Within DFT-HSE06, the (110) surface of Rh2NiAl [Fm-3m] (10.4 Å thick film) is found to have a magnetic moment per atom of 0.51 μ_B/atom.